Compound, Symmetry, System, Method, Remark, Result
single Cu adatom on the Ag(100) surface, -, -, transition-state theory on RPBE with r2SCAN+rVV10's prefactor, the same calculation in r2SCAN+rVV10 missed its lab check on barriers, rate per path of hopping in the easiest direction (25 °C) 860 s⁻¹; rate per path of hopping in the easiest direction (100 °C) 75000 s⁻¹; rate per path of hopping in the easiest direction (250 °C) 1.2e+07 s⁻¹; rate per path of hopping in the easiest direction (400 °C) 2e+08 s⁻¹
β-Si3N4(0001) with a NH2 coverage of 6.0 nm⁻² and a NH coverage of 6.0 nm⁻², -, "etch step (*N)2SiF2 + HF(g) → (*N)SiF3 + *NH (HF breaking the Si-N back bond; once the site has reacted with 1 HF; the site also has a dative bond to *NH2), 1.50 nm² cell", transition-state theory on RPBE//r2SCAN+rVV10, r2SCAN+rVV10 missed its lab check on barriers; a higher saddle may lie on the way, "log10 of the rate of crossing the barrier in s⁻¹ (from the gas at 1 Torr, per free site, 250 °C) -7.3; log10 of the rate of crossing the barrier in s⁻¹ (from the gas at 1 Torr, per free site, 600 °C) -3.4; log10 of the rate constant of crossing the barrier in s⁻¹ (from the adsorbed state, 25 °C) -13.3; log10 of the rate constant of crossing the barrier in s⁻¹ (from the adsorbed state, 250 °C) -2.2; log10 of the rate constant of crossing the barrier in s⁻¹ (from the adsorbed state, 600 °C) 3.7"
SiCl4* → SiCl3* + Cl* step on CsCl-type RuSi(110) with Ru/Si termination and a PF3 precoverage of 3.1 nm⁻², -, 0.97 nm² cell, RPBE//rev-vdW-DF2, "DFT didn't follow the whole path; the reactant is unbound in this method, so this means little", activation barrier from the adsorbed reactant 2.08 eV
clean GaN(10-10), -, "Al atom (in CH3AlCl; bonded to C and Cl, and to 2 N and Ga of the surface) of reacted AlMe2Cl (split into CH3AlCl (on Ga and N) and CH3 (on Ga)), coverage 1.01 per nm²", r2SCAN ΔSCF on r2SCAN+rVV10 geometries, "its lab check passed, but had no case like this; its calibration, in a metal, may not carry over; other products may be lower", "core-level Al 2p3/2 binding energy (from the vacuum level of the adsorbate-free surface, calibrated to one measured line) 78.90 eV"
BAs, No. 216, "under a constant hydrostatic pressure of 8 GPa, in tension along [111], other stresses relaxed, stress and strain counted from the hydrostatic state", DFT (r2SCAN), -, volume change (at 1% tensile strain) 0.8 %; volume change (at 2.5% tensile strain) 1.9 %; volume change (at 5% tensile strain) 3.9 %; volume change (at 7.5% tensile strain) 6.0 %; volume change (at 10% tensile strain) 8.2 %; volume change (at 12.5% tensile strain) 10.4 %
an intermediate of the gas-phase ligand exchange WOCl4 + In(CH3)3 → WO(CH3)Cl3 + In(CH3)2Cl, -, "singlet, with both the old and the new bonds", ωB97X-D3(BJ), -, entropy at 298 K and 1 bar relative to the separated reactants -188.6 J/(mol K); total Hirshfeld charge on the first reactant's atoms 0.01 e
gas-phase protolysis Pt(CH3)2(cod) + HN(CH3)2 → Pt(N(CH3)2)(CH3)(cod) + CH4, -, "cod: 1,5-cyclooctadiene", ωB97X-D3(BJ), -, "activation entropy at 298 K and 1 bar (from separated reactants, singlet path) -192.2 J/(mol K); zero-point contribution to the activation enthalpy (from separated reactants, singlet path) -7.2 kJ/mol"
"fluorine-modified reconstructed m-HfO2(001), with O replaced by 2 F (8.5 per 100 Å²)", -, "recoil ejection of HfF from the surface, kick along the outward normal to the group HfF as a whole, which has 1 Hf-O and 5 Hf-F bonds to the surface and whose Hf lies 1.57 Å below the highest atom, 1.06 nm² cell at 0 K", PBEsol on r2SCAN geometries, not checked against measurements, frozen-atom removal energy (to take neutral HfF far away with every atom frozen) 20.62 eV